Simulation summary

Compound  Symmetry  Case  Method  Remark  Result
entrance-channel complex of the gas-phase ReF6 + AlH3 → ReHF5 + AlH2F exchange reaction  -  multiplicity: doublet  ωB97X-D3(BJ)  -  Al-F distance (bond that the reaction forms) 2.10 Å; Al-F Mayer bond order (bond that the reaction forms) 0.22
4H-SiC  -  C_{Si}–F_{i} complex, at a hexagonal (h) Si lattice site, total spin moment 0 μB in the +1 charge state and 1 μB in the 0 charge state  DD-r²SCAN  one charge is never the lowest (negative U); such values missed their lab check  relaxation energy (charge +1, from the geometry of charge 0) 0.60 eV; Huang Rhys factor (charge +1, from the geometry of charge 0) 11; effective phonon energy (charge +1, along the +1/0 configuration coordinate) 51 meV; relaxation energy (charge 0, from the geometry of charge +1) 0.68 eV; Huang Rhys factor (charge 0, from the geometry of charge +1) 9.9; effective phonon energy (charge 0, along the +1/0 configuration coordinate) 64 meV
w-Al0.75Sc0.25N with 4.17% of the anion sites occupied by C and 4.17% by O  -  unstressed, one Al36Sc12C2N44O2 SQS, uniform polarity inversion across the flat-layer hexagonal state  HSE06 on r²SCAN+rVV10 geometries  not checked against measurements  switching barrier 112.0 meV per formula unit
unpassivated clean InN(11-20) surface  -  reaction Mg(C5H5)2(g) → MgC5H5* + C5H5* (dissociative adsorption; MgC5H5 goes to the N atom and C5H5 to the In atom) at two top atoms that face each other across a trough (bare In and bare N), surface supercell of 1.40 nm²  HSE06-D3(BJ)//r²SCAN+rVV10  not checked against measurements  adsorption energy before reaction (negative if bound) -2.33 eV; reaction energy (from the separated reactants to the product) -0.99 eV
reaction Ti(C6H6)2* → Ti(cyclo[CCHCHCHCHCH])(C6H6)* + H* on Si-terminated C54-TiSi2(111) precovered with 7.7 CH3 per nm²  -  A = 1.82 nm²  harmonic transition-state theory on RPBE//rev-vdW-DF2  the surface itself rearranges; the layer rearranges into a higher form than its reference, and a lower one may exist; the barrier may be too low, as DFT didn't follow the whole path; may be too fast, as any rise to the separated fragments isn't counted  log10 of the reaction probability per collision from the gas (300 °C, if the layer doesn't block it) -46.0
interstitial H near the interface of SiO2 on Si(110)  -  3.0 Å into the amorphous SiO2 from interface 2, bonded to 1 O at charge +1, bonded to 1 Si at charge -1, Fermi level at the VBM of Si, against H2 molecules  HSE06  one site in one model; its rebonding leaves an atom further out short of a bond; the H stays a proton, with its electrons on the stack's own atoms; not checked against measurements  formation energy (charge 0) 1.91 eV
m-HfO2  -  La_{Hf}–Nb_{Hf} complex, charge +1, spin 1/2, about C1 symmetry, nucleus: Hf with 7 O at 2.02 to 2.22 Å, 2.22 Å from the atom with the most spin  HSE06  the isotropic part lacks core polarization  isotropic ¹⁷⁷Hf hyperfine coupling a -7.76 MHz; axial ¹⁷⁷Hf hyperfine coupling b (A∥ = a + 2b) -0.37 MHz
Rh thermal ALD on Rh(211) with Rh(acac)(cod) as the precursor and O2 followed by H2 as co-reactants  -  doses: 10 Pa for 2 s then 100 Pa for 10 s then 100 Pa for 10 s, with 5 s purges, acac: acetylacetonate, cod: 1,5-cyclooctadiene  a mean-field microkinetic model on r²SCAN+rVV10//rev-vdW-DF2 (worse than guessing on published processes)  this model missed its lab check; every site acts as a step edge in the model; the precursor already loosens a ligand as it lands; the model has no sink for the precursor's carbon, so any that stays limits growth; no sign that the precursor is stable; saturation is unsure, as dense layers rebuild the surface; the slab's lower magnetic state isn't used  highest temperature of the ALD window (scanned from 50 to 400 °C) 400 °C
AuAl2  Fm-3m  vanadium substitutional on Al, chemical potentials bounded by the elemental phases or spontaneous vacancy formation, competing compounds not considered  PBEsol on r²SCAN geometries  not checked against measurements  solution energy (Au-rich, V from bulk V) 1.01 eV; solution energy (Al-rich, V from bulk V) 1.69 eV
alpha-Al2O3  -  Cl_{O}–Ga_{Al} complex, charge -1, atom: Cl with 3 Al at 2.13 to 2.23 Å, 1 Ga at 2.55 Å and 4 O at 2.69 to 2.74 Å, part of the defect  r²SCAN ΔSCF  such values missed their lab check, which had only other elements  core-level Cl 2p binding-energy shift (relative to Cl on O's site at charge +1) -1.62 eV; initial-state part of the Cl 2p shift (relative to Cl on O's site at charge +1) -1.42 eV; final-state (screening) part of the Cl 2p shift (relative to Cl on O's site at charge +1) -0.20 eV
gaseous C6F6  -  name: hexafluorobenzene  CCSD(T)//ωB97X-D3(BJ)  -  vertical ionization energy 10.26 eV; adiabatic ionization energy 9.87 eV; adiabatic electron affinity 0.46 eV
Ni3Al  Pm-3m  anti-site disordering, LRO parameter S = 0.00 (S = 1 ordered, S = 0 random), ferromagnetic starting moments, static lattice, direction-averaged  PBEsol + Kubo-Greenwood  not checked against measurements; any ferromagnetism of this host is weak, and may not be real  residual resistivity of one spin channel alone (spin parallel to the starting moments) 97 μΩ cm; residual resistivity of one spin channel alone (spin antiparallel to the starting moments) 110 μΩ cm